We ran r2SCAN+rVV10 on AgHg$_{2}$AlTe$_{4}$(001) surface (I$\bar{4}$2m, tetragonal) and found that its valence band maximum below the vacuum level is 5.3 eV.
When Ca$_{5}$Zr$_{3}$F$_{22}$(001) surface (P2$_{1}$2$_{1}$2, orthorhombic) is calculated with r²SCAN, the valence band maximum below the vacuum level is 8.4 eV.
We ran r²SCAN on NdMoBO$_{6}$(100) surface (P2$_{1}$/c, monoclinic) (remark: 4f levels left out) and found that its valence band maximum below the vacuum level is 8.9 eV.
We ran r²SCAN on CZTSe(001) surface (I$\bar{4}$2m, tetragonal) and found that its valence band maximum below the vacuum level is 4.9 eV.
We ran r²SCAN on zinc oxysulfate(101) surface (P2$_{1}$/m, monoclinic) and found that its valence band maximum below the vacuum level is 7.8 eV.
When CdInSbTe(010) surface (Pmn2$_{1}$, orthorhombic) is calculated with r2SCAN+rVV10, the valence band maximum below the vacuum level is 4.9 eV.
We ran r2SCAN+rVV10 on the (01-18) surface of MgCd3(CO3)4 (R-3) and found that its valence band maximum below the vacuum level is 6.6 eV.
When the (100) surface of CuAsSe (Pbcn) is calculated with r²SCAN, the valence band maximum below the vacuum level is 4.5 eV.
We ran r2SCAN+rVV10 on thallium bismuth selenide(0001) surface (R$\bar{3}$m, rhombohedral) and found that its valence band maximum below the vacuum level is 4.3 eV.
When Sr$_{2}$CdO$_{3}$(001) surface (Cmcm, orthorhombic) is calculated with r²SCAN, the valence band maximum below the vacuum level is 4.2 eV.
We ran r²SCAN on BaGeTeO$_{6}$(0001) surface (P$\bar{6}$c2, hexagonal) and found that its valence band maximum below the vacuum level is 4.2 eV.
We ran r2SCAN+rVV10 on the (001) surface of HgCdTe2 (P-4m2) and found that its valence band maximum below the vacuum level is 5.5 eV.
When MgNiGeO$_{4}$(001) surface (Imma, orthorhombic) is calculated with r2SCAN+U, the valence band maximum below the vacuum level is 7.0 eV.
We ran r²SCAN on scheelite-type cerium(IV) germanate(001) surface and found that its valence band maximum below the vacuum level is 7.4 eV.
We ran r2SCAN+rVV10 on ordered Hg$_{0.25}$Cd$_{0.75}$Te(102) surface (I$\bar{4}$2m, tetragonal) and found that its valence band maximum below the vacuum level is 5.4 eV.
We ran r²SCAN on InNb$_{3}$O$_{9}$(10$\bar{2}$) surface (P2$_{1}$, monoclinic) and found that its valence band maximum below the vacuum level is 7.3 eV.
We ran r2SCAN+rVV10 on ZnGa$_{2}$GeN$_{4}$(110) surface (Pmn2$_{1}$, orthorhombic) and found that its valence band maximum below the vacuum level is 6.0 eV.
When the (130) surface of CsLu2CuSe4 (Cmcm) is calculated with r²SCAN, the valence band maximum below the vacuum level is 4.2 eV.
We ran r2SCAN+rVV10 on ordered Mg$_{0.5}$Cd$_{0.5}$Te(110) surface (I$\bar{4}$2d, tetragonal) and found that its valence band maximum below the vacuum level is 5.8 eV.
We ran r2SCAN+rVV10 on the (010) surface of YInSe3 (Cmc21) and found that its valence band maximum below the vacuum level is 6.5 eV.
We ran r²SCAN on Sr$_{2}$MgGe$_{2}$O$_{7}$ melilite(101) surface and found that its valence band maximum below the vacuum level is 5.6 eV.
When BaCu$_{2}$Se$_{2}$(103) surface (I4/mmm, tetragonal) is calculated with r²SCAN, the valence band maximum below the vacuum level is 3.7 eV.
When the (0001) surface of InVCl3 (R-3) is calculated with r2SCAN+rVV10, the valence band maximum below the vacuum level is 4.3 eV.
When Na$_{2}$AgF$_{4}$(10$\bar{2}$) surface (P2$_{1}$/c, monoclinic) is calculated with r²SCAN, the valence band maximum below the vacuum level is 6.2 eV.
We ran r²SCAN on Cs$_{2}$KAuGe$_{4}$(110) surface (Pmmn, orthorhombic) and found that its valence band maximum below the vacuum level is 1.7 eV.
When lithium lead iodide(0001) surface (R$\bar{3}$, rhombohedral) is calculated with r2SCAN+rVV10, the valence band maximum below the vacuum level is 6.6 eV.
We ran r2SCAN+rVV10 on platinum(II) sulfide(121) surface (P4$_{2}$/m, tetragonal) and found that its valence band maximum below the vacuum level is 5.6 eV.
When the (110) surface of Y2O2(CO3) (Cmcm) is calculated with r²SCAN, the valence band maximum below the vacuum level is 6.7 eV.
We ran r²SCAN on rubidium dititanate(001) surface (C2/m, monoclinic) and found that its valence band maximum below the vacuum level is 5.0 eV.
When silver antimony selenide(015) surface (Pnma, orthorhombic) is calculated with r2SCAN+rVV10, the valence band maximum below the vacuum level is 5.4 eV.
We ran r²SCAN on Zn$_{2}$Ti$_{3}$O$_{8}$(110) surface (P4$_{3}$32, cubic) and found that its valence band maximum below the vacuum level is 7.9 eV.
We ran r²SCAN on Na$_{2}$TiO$_{3}$(13$\bar{3}$) surface (C2/c, monoclinic) and found that its valence band maximum below the vacuum level is 5.3 eV.